First-principles data

According to scalar-relativistic Hartree-Fock, an isolated system of one neutral copper atom and one neutral zirconium atom (lowest state found, E(AB) − E(A) − E(B)) (remark: not checked against measurements) has an interaction potential at an internuclear distance of 0.25 Å of 11721.8 eV, an interaction potential at an internuclear distance of 0.3 Å of 7534.0 eV, an interaction potential at an internuclear distance of 0.35 Å of 5045.2 eV, an interaction potential at an internuclear distance of 0.4 Å of 3521.8 eV, an interaction potential at an internuclear distance of 0.45 Å of 2506.1 eV and an interaction potential at an internuclear distance of 0.5 Å of 1830.4 eV. At the ωB97M-V/SMD//B3LYP-D4 level, the second intermediate in the aqueous oxidation of the Si-Ge bond of SiH2(OH)-Ge(GeH3)3 (a cluster model of SiGe) by peracetic acid (3 further explicit waters, etchant at 1 mol/L, multistep oxidation; at this point: adduct) shows a Wiberg bond order between the central Si and the leaving Ge of 0.93, a charge of the central Si in Knizia's intrinsic atomic orbital scheme of 0.87 e and a q_IAO(leaving Ge) of -0.18 e.